[harmonic transition-state theory on optB88-vdW//rev-vdW-DF2] the reaction C2H6* → C2H5* + H* on Mo/N-terminated β-Mo2N(001) (remark: the same calculation in rev-vdW-DF2 missed its lab check on barriers): log10 of the forward rate constant in s⁻¹ (200 °C) = 5.0, log10 of the forward rate constant in s⁻¹ (300 °C) = 6.2, log10 of the forward rate constant in s⁻¹ (400 °C) = 7.0, log10 of the backward rate constant in s⁻¹ (300 °C, per site at unit coverages) = 6.0, log10 of the reaction probability per collision from the gas (300 °C) = -5.4
[r2SCAN+rVV10] OH-covered SiO2 (101) surface (α-cristobalite model) with 4.9 (Si-O)3Si-OH groups per nm², etch step (*O)2(*S)SiF + HF(g) + HF(g) → (*O)(*S)SiF2 + *OH + HF(g) (HF breaking the Si-O back bond, with a second HF as the proton's relay; S in place of one of the site's O neighbours), 1.63 nm² surface cell: zero-point correction to the activation barrier (from the adsorbed state) = -0.07 eV, zero-point correction to the transition-state energy (relative to the separated reactants) = 0.10 eV, zero-point correction to the co-adsorption energy of both molecules before reaction = 0.17 eV, zero-point correction to the reaction energy (from the separated reactants to the separated products) = 0.09 eV
[DFT-r2SCAN] tetragonal (P42/nmc) HfO2 with La on 3.12% of the cation sites, Gd on 3.12% of the cation sites and compensating vacancies on 1.56% of the O sites, stress-free, one quasi-random Hf30LaGdO63 cell (remark: the same calculation in r2SCAN+rVV10 missed its lab check; the tetragonal cell is distorted, and is tetragonal only on average): mean static permittivity (at fixed strain) = 30.8, lowest principal static permittivity (at fixed strain) = 21.9, middle principal static permittivity (at fixed strain) = 31.9, highest principal static permittivity (at fixed strain) = 38.6
[r2SCAN ΔSCF on r2SCAN+rVV10 geometries] a-InGaZnO4 functionalized with OH at 6.9 groups/nm², surface O atom (bonded to Zn, and to W of the adsorbate; 0.3 Å below the adsorbate-free surface's top heavy atom) beside intact adsorbed WF6, adsorbed at a surface density of 0.86 × 10¹⁴ per cm² (remark: its lab check passed, but had no case like this; one small patch, and a learned potential made the glass; the surface is metastable, as it has a lower form; a bond of the surface opens): core-level O 1s binding energy (from the vacuum level of the adsorbate-free surface, calibrated to one measured line) = 536.27 eV, core-level O 1s binding-energy shift (relative to the substrate's own line) = 1.72 eV, initial-state part of the O 1s shift (relative to the substrate's own line) = 1.31 eV, final-state (screening) part of the O 1s shift (relative to the substrate's own line) = 0.41 eV
[CCSD(T)//ωB97X-D3(BJ)] dissociative attachment process e + InHCl2 → H + InCl2⁻ in the gas phase (remark: not checked against measurements): thermochemical threshold energy at 0 K = -0.48 eV
[rev-vdW-DF2] Pd(111) with one Pd atom 4.5 Å below the surface replaced by Ag (remark: this method missed its lab check on pure metals): substitution energy (Ag taken from solid Ag, Pd returned to solid Pd) = -0.02 eV
[DFT-r2SCAN] B segregated at the Σ3 (111)[1-10] symmetric tilt grain boundary in fcc Cu, interstitial site of lowest energy, 1 impurity atom per 0.66 nm² (remark: this method missed its lab check): segregation energy from an interstitial site in bulk Cu (negative if bound) = 0.01 eV
[PBEsol + Boltzmann transport with a constant mean free path] Na2CdPb [F-43m], r2SCAN structure (remark: the same calculation in r2SCAN missed its lab check): apparent carrier density from the size of the mean Hall coefficient at 295 K = 0.483 ×10²² cm⁻³, Hall mobility at 295 K per nm of mean free path = 3.30 cm²/(V s)